Simulation summary

At the r2SCAN+rVV10 level, amorphous Hf87Si13 oxynitride with 31% N (remark: a learned potential made the glass) shows a harmonic phonon specific heat at 100 K of 0.114 J/(g K), a harmonic phonon specific heat at 150 K of 0.167 J/(g K), a harmonic phonon specific heat at 200 K of 0.210 J/(g K), a harmonic phonon specific heat at 250 K of 0.244 J/(g K), a harmonic phonon specific heat at 300 K of 0.269 J/(g K) and a harmonic phonon specific heat at 400 K of 0.303 J/(g K). According to r2SCAN+rVV10, amorphous Si19.3Al8.9B5Ti2.5O64.3 (remark: a learned potential made the glass) has a harmonic phonon specific heat at 100 K of 0.271 J/(g K), a harmonic phonon specific heat at 150 K of 0.426 J/(g K), a harmonic phonon specific heat at 200 K of 0.556 J/(g K), a harmonic phonon specific heat at 250 K of 0.666 J/(g K), a harmonic phonon specific heat at 300 K of 0.757 J/(g K) and a harmonic phonon specific heat at 400 K of 0.895 J/(g K). According to r2SCAN+rVV10, amorphous SiN:H (35 at.% Si, 40 at.% N and 25 at.% H, 2.062 g/cc) (remark: a learned potential made the glass) has a harmonic phonon specific heat at 100 K of 0.216 J/(g K), a harmonic phonon specific heat at 150 K of 0.378 J/(g K), a harmonic phonon specific heat at 200 K of 0.532 J/(g K), a harmonic phonon specific heat at 250 K of 0.674 J/(g K), a harmonic phonon specific heat at 300 K of 0.798 J/(g K) and a harmonic phonon specific heat at 400 K of 0.990 J/(g K). At the r2SCAN+rVV10 level, amorphous Hf18.3Zr9.2Y3.4Si3.1O66.1 (remark: a learned potential made the glass) shows a harmonic phonon specific heat at 100 K of 0.138 J/(g K), a harmonic phonon specific heat at 150 K of 0.208 J/(g K), a harmonic phonon specific heat at 200 K of 0.264 J/(g K), a harmonic phonon specific heat at 250 K of 0.305 J/(g K), a harmonic phonon specific heat at 300 K of 0.336 J/(g K) and a harmonic phonon specific heat at 400 K of 0.376 J/(g K). At the r2SCAN+rVV10 level, amorphous Si23Ag20S57 (remark: a learned potential made the glass) shows a harmonic phonon specific heat at 500 K of 0.507 J/(g K) and a harmonic phonon specific heat at 600 K of 0.516 J/(g K). At the r2SCAN+rVV10 level, amorphous In26.5W6.2Al3.6O63.7 (remark: a learned potential made the glass) shows a harmonic phonon specific heat at 100 K of 0.162 J/(g K), a harmonic phonon specific heat at 150 K of 0.234 J/(g K), a harmonic phonon specific heat at 200 K of 0.289 J/(g K), a harmonic phonon specific heat at 250 K of 0.330 J/(g K), a harmonic phonon specific heat at 300 K of 0.360 J/(g K) and a harmonic phonon specific heat at 400 K of 0.398 J/(g K). At the r2SCAN+rVV10 level, amorphous Sn20.5In7.2Ga5Al3.2O64.1 (remark: a learned potential made the glass) shows a harmonic phonon specific heat at 100 K of 0.162 J/(g K), a harmonic phonon specific heat at 150 K of 0.245 J/(g K), a harmonic phonon specific heat at 200 K of 0.310 J/(g K), a harmonic phonon specific heat at 250 K of 0.360 J/(g K), a harmonic phonon specific heat at 300 K of 0.396 J/(g K) and a harmonic phonon specific heat at 400 K of 0.443 J/(g K). At the r²SCAN level, amorphous FeCoB (atomic ratio Fe:Co:B = 60:24:16) (remark: a learned potential made the glass; some cells are partly ordered) shows a harmonic phonon specific heat at 100 K of 0.234 J/(g K), a harmonic phonon specific heat at 150 K of 0.329 J/(g K), a harmonic phonon specific heat at 200 K of 0.384 J/(g K), a harmonic phonon specific heat at 250 K of 0.418 J/(g K), a harmonic phonon specific heat at 300 K of 0.440 J/(g K) and a harmonic phonon specific heat at 400 K of 0.466 J/(g K). According to r2SCAN+rVV10, amorphous Nb58Ti27Ga15 oxide (remark: a learned potential made the glass) has a harmonic phonon specific heat at 100 K of 0.209 J/(g K), a harmonic phonon specific heat at 150 K of 0.321 J/(g K), a harmonic phonon specific heat at 200 K of 0.408 J/(g K), a harmonic phonon specific heat at 250 K of 0.473 J/(g K), a harmonic phonon specific heat at 300 K of 0.522 J/(g K) and a harmonic phonon specific heat at 400 K of 0.587 J/(g K). According to r2SCAN+rVV10, amorphous Sn62Ge16In11Zn11 oxide (remark: a learned potential made the glass) has a harmonic phonon specific heat at 100 K of 0.167 J/(g K), a harmonic phonon specific heat at 150 K of 0.248 J/(g K), a harmonic phonon specific heat at 200 K of 0.311 J/(g K), a harmonic phonon specific heat at 250 K of 0.359 J/(g K), a harmonic phonon specific heat at 300 K of 0.395 J/(g K) and a harmonic phonon specific heat at 400 K of 0.441 J/(g K). According to r²SCAN, amorphous CoHfGa (atomic ratio Co:Hf:Ga = 75:19:6) (remark: a learned potential made the glass) has a harmonic phonon specific heat at 500 K of 0.295 J/(g K) and a harmonic phonon specific heat at 600 K of 0.297 J/(g K). According to r2SCAN+rVV10, amorphous Sn77Ge23 oxide (remark: a learned potential made the glass) has a harmonic phonon specific heat at 100 K of 0.164 J/(g K), a harmonic phonon specific heat at 150 K of 0.245 J/(g K), a harmonic phonon specific heat at 200 K of 0.309 J/(g K), a harmonic phonon specific heat at 250 K of 0.359 J/(g K), a harmonic phonon specific heat at 300 K of 0.395 J/(g K) and a harmonic phonon specific heat at 400 K of 0.444 J/(g K). According to r2SCAN+rVV10, amorphous GeAsTe (atomic ratio Ge:As:Te = 24:25:51) (remark: a learned potential made the glass) has a harmonic phonon specific heat at 500 K of 0.243 J/(g K) and a harmonic phonon specific heat at 600 K of 0.244 J/(g K). At the r2SCAN+rVV10 level, amorphous Hf28.9Al11.3O29.9N29.9 (remark: a learned potential made the glass) shows a harmonic phonon specific heat at 500 K of 0.344 J/(g K) and a harmonic phonon specific heat at 600 K of 0.357 J/(g K). According to r2SCAN+rVV10, amorphous Si38Ba35B27 oxynitride with 19% N (remark: a learned potential made the glass) has a harmonic phonon specific heat at 100 K of 0.218 J/(g K), a harmonic phonon specific heat at 150 K of 0.299 J/(g K), a harmonic phonon specific heat at 200 K of 0.364 J/(g K), a harmonic phonon specific heat at 250 K of 0.418 J/(g K), a harmonic phonon specific heat at 300 K of 0.463 J/(g K) and a harmonic phonon specific heat at 400 K of 0.531 J/(g K). At the r²SCAN level, amorphous NiCuSi (atomic ratio Ni:Cu:Si = 63:9:28) (remark: a learned potential made the glass; some cells are partly ordered) shows a harmonic phonon specific heat at 500 K of 0.473 J/(g K) and a harmonic phonon specific heat at 600 K of 0.479 J/(g K). According to r2SCAN+rVV10, amorphous AsTeSe (atomic ratio As:Te:Se = 26:28:46) (remark: a learned potential made the glass) has a harmonic phonon specific heat at 100 K of 0.205 J/(g K), a harmonic phonon specific heat at 150 K of 0.236 J/(g K), a harmonic phonon specific heat at 200 K of 0.250 J/(g K), a harmonic phonon specific heat at 250 K of 0.257 J/(g K), a harmonic phonon specific heat at 300 K of 0.262 J/(g K) and a harmonic phonon specific heat at 400 K of 0.266 J/(g K). At the r2SCAN+rVV10 level, amorphous GeTeSeS (atomic ratio Ge:Te:Se:S = 27:36:27:10) (remark: a learned potential made the glass) shows a harmonic phonon specific heat at 500 K of 0.271 J/(g K) and a harmonic phonon specific heat at 600 K of 0.273 J/(g K). According to r2SCAN+rVV10, amorphous Sn46In27Al16Zn11 oxide (remark: a learned potential made the glass) has a harmonic phonon specific heat at 500 K of 0.479 J/(g K) and a harmonic phonon specific heat at 600 K of 0.496 J/(g K). At the r2SCAN+rVV10 level, amorphous Zr69Si25Hf6 oxide (remark: a learned potential made the glass) shows a harmonic phonon specific heat at 100 K of 0.179 J/(g K), a harmonic phonon specific heat at 150 K of 0.283 J/(g K), a harmonic phonon specific heat at 200 K of 0.365 J/(g K), a harmonic phonon specific heat at 250 K of 0.428 J/(g K), a harmonic phonon specific heat at 300 K of 0.475 J/(g K) and a harmonic phonon specific heat at 400 K of 0.538 J/(g K). According to r²SCAN, amorphous Fe72Nb11Si9B8 (remark: a learned potential made the glass) has a harmonic phonon specific heat at 500 K of 0.447 J/(g K) and a harmonic phonon specific heat at 600 K of 0.453 J/(g K). At the r2SCAN+rVV10 level, amorphous Sn24.5Zn8.3Hf3.2O63.9 (remark: a learned potential made the glass) shows a harmonic phonon specific heat at 100 K of 0.161 J/(g K), a harmonic phonon specific heat at 150 K of 0.238 J/(g K), a harmonic phonon specific heat at 200 K of 0.298 J/(g K), a harmonic phonon specific heat at 250 K of 0.343 J/(g K), a harmonic phonon specific heat at 300 K of 0.376 J/(g K) and a harmonic phonon specific heat at 400 K of 0.418 J/(g K). At the r2SCAN+rVV10 level, amorphous GeSbSe (atomic ratio Ge:Sb:Se = 10:11:79) (remark: a learned potential made the glass) shows a harmonic phonon specific heat at 100 K of 0.216 J/(g K), a harmonic phonon specific heat at 150 K of 0.253 J/(g K), a harmonic phonon specific heat at 200 K of 0.271 J/(g K), a harmonic phonon specific heat at 250 K of 0.281 J/(g K), a harmonic phonon specific heat at 300 K of 0.286 J/(g K) and a harmonic phonon specific heat at 400 K of 0.292 J/(g K). At the r2SCAN+rVV10 level, melt-quenched amorphous (ZrO$_{2}$)$_{0.63}$(ZnO)$_{0.37}$ (remark: a learned potential made the glass) shows a harmonic phonon specific heat at 500 K of 0.550 J/(g K) and a harmonic phonon specific heat at 600 K of 0.567 J/(g K). At the r2SCAN+rVV10 level, amorphous Ti24.1Al6.8Nb3.1O66 (remark: a learned potential made the glass) shows a harmonic phonon specific heat at 500 K of 0.811 J/(g K) and a harmonic phonon specific heat at 600 K of 0.844 J/(g K). At the r2SCAN+rVV10 level, amorphous Sn52Ge28W20 oxide (remark: a learned potential made the glass) shows a harmonic phonon specific heat at 500 K of 0.453 J/(g K) and a harmonic phonon specific heat at 600 K of 0.471 J/(g K). According to r2SCAN+rVV10, melt-quenched amorphous (SiO$_{2}$)$_{0.837}$(Y$_{2}$O$_{3}$)$_{0.105}$(Al$_{2}$O$_{3}$)$_{0.058}$ (remark: a learned potential made the glass) has a harmonic phonon specific heat at 500 K of 0.836 J/(g K) and a harmonic phonon specific heat at 600 K of 0.886 J/(g K). At the r2SCAN+rVV10 level, amorphous Al31.9Mg10.1O58 (remark: a learned potential made the glass) shows a harmonic phonon specific heat at 500 K of 1.03 J/(g K) and a harmonic phonon specific heat at 600 K of 1.08 J/(g K). At the r²SCAN level, amorphous Co35Fe27B24Si14 (remark: a learned potential made the glass) shows a harmonic phonon specific heat at 100 K of 0.228 J/(g K), a harmonic phonon specific heat at 150 K of 0.338 J/(g K), a harmonic phonon specific heat at 200 K of 0.410 J/(g K), a harmonic phonon specific heat at 250 K of 0.458 J/(g K), a harmonic phonon specific heat at 300 K of 0.490 J/(g K) and a harmonic phonon specific heat at 400 K of 0.529 J/(g K). According to r2SCAN+rVV10, amorphous Sr16.3Al12.2Si12.2O59.2 (remark: a learned potential made the glass) has a harmonic phonon specific heat at 100 K of 0.245 J/(g K), a harmonic phonon specific heat at 150 K of 0.356 J/(g K), a harmonic phonon specific heat at 200 K of 0.443 J/(g K), a harmonic phonon specific heat at 250 K of 0.512 J/(g K), a harmonic phonon specific heat at 300 K of 0.567 J/(g K) and a harmonic phonon specific heat at 400 K of 0.644 J/(g K). At the r2SCAN+rVV10 level, amorphous Sn15.1In8.5Zn8.5Al6.6O61.3 (remark: a learned potential made the glass) shows a harmonic phonon specific heat at 500 K of 0.495 J/(g K) and a harmonic phonon specific heat at 600 K of 0.512 J/(g K). At the r2SCAN+rVV10 level, amorphous Si24.6Y10.5O64.9 (remark: a learned potential made the glass) shows a harmonic phonon specific heat at 100 K of 0.234 J/(g K), a harmonic phonon specific heat at 150 K of 0.357 J/(g K), a harmonic phonon specific heat at 200 K of 0.457 J/(g K), a harmonic phonon specific heat at 250 K of 0.537 J/(g K), a harmonic phonon specific heat at 300 K of 0.603 J/(g K) and a harmonic phonon specific heat at 400 K of 0.700 J/(g K).